Computed values

formula	symmetry	method	remark	energy of mixing from TaMoN and TaWN in the P4/nmm structure [meV/atom]
ordered TaMo0.5W0.5N	P4mm	r2SCAN-L	doubtful: it includes the strain energy of another functional's geometry	-1.403